formula; space group; case; functional; input bandgap (HSE06+SOC) [eV]
AsAu₂SbTe₂; Cc; temperature: 600, bands: hse06, carriers: holes, doping: 19; r2SCAN's bands fitted to HSE06's (with spin-orbit coupling); 0.43
Ag₃TaTe₄; P-43m; temperature: 600, bands: hse06, carriers: holes, doping: 19; r2SCAN's bands fitted to HSE06's (with spin-orbit coupling); 1.75
ordered TlIn₀.₅Ga₀.₅Te₂; P4₂/mcm; -; r2SCAN's bands fitted to HSE06's (with spin-orbit coupling); 0.77
SbSe; P2₁/m; temperature: 600, bands: hse06, carriers: electrons, doping: 19; r2SCAN's bands fitted to HSE06's (with spin-orbit coupling); 0.42
cinnabar-type mercury(II) selenide; -; temperature: 600, bands: hse06, carriers: electrons, doping: 19; r2SCAN's bands fitted to HSE06's (with spin-orbit coupling); 1.40
Se₄Sn₂Zr; Pbam; -; r2SCAN's bands fitted to HSE06's (with spin-orbit coupling); 0.99
AuInTi; F-43m; temperature: 600, bands: hse06, carriers: electrons, doping: 19; r2SCAN's bands fitted to HSE06's (with spin-orbit coupling); 0.67
Be2Sn2As3P; C2; -; r2SCAN's bands fitted to HSE06's (with spin-orbit coupling); 1.26
Cu3TaTe4; P-43m; temperature: 900, bands: hse06, carriers: electrons, doping: 19; r2SCAN's bands fitted to HSE06's (with spin-orbit coupling); 1.65
MgNb4O10; P1; -; r2SCAN's bands fitted to HSE06's (with spin-orbit coupling); 1.25
HgMg₂Te₃; P3₁; temperature: 900, bands: hse06, carriers: holes, doping: 19; r2SCAN's bands fitted to HSE06's (with spin-orbit coupling); 1.70
SScSe; P-1; -; r2SCAN's bands fitted to HSE06's (with spin-orbit coupling); 1.94
AsCuSeTe; P2₁/c; temperature: 600, bands: hse06, carriers: holes, doping: 19; r2SCAN's bands fitted to HSE06's (with spin-orbit coupling); 0.61
vanadia; P4/n; temperature: 900, bands: hse06, carriers: electrons, doping: 19; r2SCAN's bands fitted to HSE06's (with spin-orbit coupling); 2.56
AgBeAuSiTe4; I-4; temperature: 600, bands: hse06, carriers: electrons, doping: 19; r2SCAN's bands fitted to HSE06's (with spin-orbit coupling); 1.12
InLiMg₂Sb₄; Pc; temperature: 600, bands: hse06, carriers: holes, doping: 19; r2SCAN's bands fitted to HSE06's (with spin-orbit coupling); 0.79
AgTe₂Y; P3m1; temperature: 900, bands: hse06, carriers: holes, doping: 19; r2SCAN's bands fitted to HSE06's (with spin-orbit coupling); 1.49
magnesium telluride; R-3m; temperature: 900, bands: hse06, carriers: electrons, doping: 19; r2SCAN's bands fitted to HSE06's (with spin-orbit coupling); 1.59
PbBiTe4; R-3m; temperature: 600, bands: hse06, carriers: holes, doping: 19; r2SCAN's bands fitted to HSE06's (with spin-orbit coupling); 0.27
beryllium telluride; P6₃mc; -; r2SCAN's bands fitted to HSE06's (with spin-orbit coupling); 2.58
hexaindium heptasulfide; P2₁/m; -; r2SCAN's bands fitted to HSE06's (with spin-orbit coupling); 0.81
zinc-blende gallium monophosphide; -; temperature: 300, bands: hse06, carriers: holes, doping: 19; r2SCAN's bands fitted to HSE06's (with spin-orbit coupling); 2.23
AsSbTe₃; C2/m; -; r2SCAN's bands fitted to HSE06's (with spin-orbit coupling); 0.64
ordered Mg₃As₁.₅P₀.₅; P-3m1; temperature: 900, bands: hse06, carriers: electrons, doping: 19; r2SCAN's bands fitted to HSE06's (with spin-orbit coupling); 1.59